Simulation summary

amorphous InGaZnO4 (a-InGaZnO4), Zn atom (neighbours O at 1.92, 1.93 and 2.02 Å; H at 1.87 Å; nearest metal Ga at 2.93 Å; 1.87 Å from the defect) at an O vacancy holding one H (charge +1; as H on metal; the missing O was bonded to 2 In and 2 Zn; nearest metals Zn at 1.9 Å, In at 2.0 Å, In at 2.4 Å, Zn at 2.5 Å and Zn at 3.8 Å) | r2SCAN ΔSCF (remark: not checked against measurements; a learned potential made the glass; without the cell's charged background, about 0.2 eV higher per unit of positive charge) | Zn 2p core-level binding energy shift relative to the Zn average in the defect-free film 0.21 eV
ZnO (zinc oxide), vacancy–sulfur complex (V_O–S_O), charge 0, atom: Zn with 2 O at 2.00 Å, 1 S at 2.27 Å and 2 Zn at 2.63 to 2.64 Å, 1.6 Å from the defect | PBEsol ΔSCF on r2SCAN geometries (remark: such values missed their lab check, which had only other elements) | Zn 2p XPS chemical shift relative to the defect-free host 0.55 eV